DFT results

formula	space group	functional	electron density of states mass [m_e]	effective density of conduction states at 300 K [per cm³]	distance to the next conduction band [eV]	hole mass [m_e]	hole density of states mass [m_e]	effective density of valence states at 300 K [per cm³]
BaSe (barium selenide)	R3m	r2SCAN+rVV10	1.3	3.6e+19	1.78	0.63	0.79	1.8e+19